Simulation summary

Task: estimate the HSE06 hybrid DFT result for trigonal Sr6IrO in P-31m.
Answer: DOS within ~0.2 eV of E_F 0.558 states/eV per atom